[r2SCAN] Nb6C5 on Si(111): interfacial energy per unit area (γ_int) = 1.23 J/m^2
[r2SCAN+rVV10] tetragonal BaTiO3(110)/ZnF2(100) interface: W_sep = 1.60 J/m^2, shortest film–substrate distance = 1.90 Å, interface dipole potential step ΔV = -1.32 eV
[r2SCAN with HSE06 band edges] YH2 deposited on c-BN(001) (remark: this method failed its lab check): barrier height ΦBn = 2.36 eV, barrier height ΦBp = 3.42 eV
[r2SCAN+rVV10 with HSE06 band edges] Pb2ZrTiO6(110) [perovskite (100)] grown on BaZrO3(100): valence band discontinuity ΔEv (positive if higher in Pb2ZrTiO6) = 0.70 eV
[r2SCAN+rVV10] Cmce Ga(001) on Cmcm CaSO4(001) (remark: this method failed a lab check: work of separation): W_sep = 0.27 J/m^2
[r2SCAN+rVV10] Imma Zn2SnO4(101) [spinel (111)] on R-3m Ca2Pt3O8(0001): W_sep = 1.73 J/m^2, shortest film–substrate distance = 1.92 Å, interface dipole potential step ΔV = -0.36 eV
[r2SCAN] Zn deposited on 6H-SiC(0001): interfacial energy per unit area (γ_int) = 1.65 J/m^2
[r2SCAN+rVV10] I41md NbAs(101) on R-3 TiNb3O6(10-11) (remark: this method failed a lab check: work of separation): W_sep = 1.70 J/m^2
[r2SCAN+rVV10 with HSE06 band edges] P212121 Rb2S5(001) on P42/mnm SnO2(110): valence band discontinuity ΔEv (positive if higher in Rb2S5) = 1.19 eV, conduction band discontinuity ΔEc (positive if higher in Rb2S5) = 1.10 eV
[r2SCAN+rVV10] SiGe(110) grown on Si(110) (remark: not checked against measurements): valence band discontinuity ΔEv (positive if higher in SiGe) = 0.42 eV, conduction band discontinuity ΔEc (positive if higher in SiGe) = 0.36 eV; vs lab value: the interface of Si with Si0.5Ge0.5: valence band offset = 360 meV (Si0.5Ge0.5's edge is the higher, film, strained, on unstrained Si (y = 0), error 60 meV, in situ x-ray photoemission), conduction band offset = 185 meV (Si0.5Ge0.5's edge is the higher, film, 298 K, strain-symmetrized superlattice, I-V transport)
[r2SCAN] Ni3Si deposited on BAs(001): interfacial energy per unit area (γ_int) = 0.90 J/m^2
[r2SCAN+rVV10] Nb2AlC(0001)/SiO2(001) (I-42d) interface: shortest film–substrate distance = 1.98 Å, interface dipole potential step ΔV = -1.89 eV
[r2SCAN] Zn3Al gate electrode on a-Al2O3 (remark: a learned potential made the glass): work function Φ of the detached electrode = 4.179 eV, unrelaxed work of adhesion = 0.865 J/m^2
[r2SCAN+rVV10] VP(10-10)/HfB12(110) interface: W_sep = 2.87 J/m^2, shortest film–substrate distance = 1.86 Å, V_CPD = -0.16 eV
[HSE06+SOC] Al0.8125Ga0.1875N/Al0.5Ga0.5N heterojunction grown on GaN(0001) (remark: this method failed a lab check: barrier for holes): valence band discontinuity ΔEv (positive if higher in Al0.8125Ga0.1875N) = -0.134 eV
[r2SCAN+rVV10] ZnGeP2(110)/GaP(110) interface: W_sep = 2.04 J/m^2, shortest cross-interface distance d_min = 2.33 Å, interfacial dipole shift = 0.07 eV
[r2SCAN] Hf5Ge3 deposited on InGaP2(001): interfacial energy per unit area (γ_int) = -0.02 J/m^2
[r2SCAN+rVV10] SrTiO3(110)/PrAlO3(10-14) interface: W_sep = 3.36 J/m^2, shortest film–substrate distance = 1.88 Å, interface dipole potential step ΔV = -0.27 eV
[r2SCAN+rVV10] La(001) on Y-ended YB2(11−21) (aluminium diboride structure): W_sep = 1.83 J/m^2, min(W_sep, 2γ_metal) = 1.68 J/m^2, wetting angle = 0 °, interface distance d_int = 2.09 Å
[r2SCAN+rVV10 with HSE06 band edges] RuTe2(100) grown on BaHBr(001): valence band discontinuity ΔEv (positive if higher in RuTe2) = 1.46 eV, conduction band discontinuity ΔEc (positive if higher in RuTe2) = -1.91 eV
[r2SCAN with HSE06 band edges] Yb3Si5 deposited on diamond(001) (remark: this method failed its lab check): barrier height ΦBn = 4.49 eV, barrier height ΦBp = 0.80 eV
[r2SCAN+rVV10] P42/mnm TaO2(110) on Pnma ZrGe(001): W_sep = 1.97 J/m^2, shortest film–substrate distance = 2.21 Å, V_CPD = -0.52 eV
[r2SCAN with hybrid band edges] a-Si0.6Ho0.4O1.8/Si interface (remark: a learned potential made the glass; this method failed its lab check; 4f levels left out): conduction band discontinuity ΔEc (positive if higher in Si0.6Ho0.4O1.8) = 2.069 eV, valence band discontinuity ΔEv (positive if higher in Si) = 4.528 eV
[r2SCAN with HSE06 band edges] La2Ni3 on AlGaN2(10-10) (remark: this method failed its lab check): barrier height ΦBn = 2.33 eV, barrier height ΦBp = 1.86 eV